Computed values

Q: What does r2SCAN+rVV10 give for a perovskite (BaZrO$_{3}$)_8 cell with Ga occupying 1 and Nb occupying 1 of the Zr positions (energetically most favorable arrangement found, stress-free cell (C2/m)) (remark: not checked against measurements; its symmetry isn't settled)?
A: The average length of the bonds to barium is 2.937 Å, the minimum bond length around Ba is 2.880 Å, the effective coordination number (ECN) of barium is 11.9, the largest barium shift from the ideal position is 0.07 Å, the average length of the bonds to zirconium is 2.090 Å and the minimum bond length around Zr is 2.059 Å.

Task: estimate the r2SCAN+rVV10 result for a perovskite (BaZrO$_{3}$)_8 cell with Al occupying 1 and Nb occupying 1 of the Zr positions (lowest arrangement found, stress-free, space group Pm-3m) (remark: not checked against measurements).
Answer: average length of the bonds to barium 2.924 Å, minimum bond length around Ba 2.841 Å, effective coordination number (ECN) of barium 11.8, largest barium shift from the ideal position 0.11 Å, average length of the bonds to zirconium 2.092 Å and minimum bond length around Zr 2.066 Å

Q: What does r2SCAN+rVV10 give for a perovskite (BaZrO$_{3}$)_8 cell with Ga occupying 1 and Ta occupying 1 of the Zr positions (energetically most favorable arrangement found, stress-free cell (P4/m)) (remark: not checked against measurements; its symmetry isn't settled)?
A: The average length of the bonds to barium is 2.934 Å, the minimum bond length around Ba is 2.855 Å, the effective coordination number (ECN) of barium is 11.9, the largest barium shift from the ideal position is 0.09 Å, the average length of the bonds to zirconium is 2.092 Å and the minimum bond length around Zr is 2.066 Å.

Q: What does r2SCAN+rVV10 give for perovskite BaTiO3 with 1 Ga for Ti and 1 Ta for Ti in 8 formula units (lowest arrangement found, stress-free, space group Cm) (remark: not checked against measurements)?
A: The average length of the bonds to barium is 2.833 Å, the minimum bond length around Ba is 2.755 Å, the effective coordination number (ECN) of barium is 11.9, the largest barium shift from the ideal position is 0.11 Å, the average length of the bonds to titanium is 1.957 Å and the minimum bond length around Ti is 1.845 Å.